Computed values

Compound, System, Theory, Remark, Shortest bond length Cu-Cu [Å], Longest bond length Cu-Cu [Å], Bond length Cu-N (to the adsorbate) [Å]
bare Cu(111) surface, "surface Cu atom (bonded to 9 Cu, and to N of the adsorbate; 0.2 Å above the adsorbate-free surface's top heavy atom; one of 2 alike) beside the adsorbed product of the step aniline → NHPh* + H* (aniline dissociates at a bond to H), θ = 1.14 nm⁻²", r2SCAN+rVV10, the product may have lower forms, 2.50, 2.64, 2.00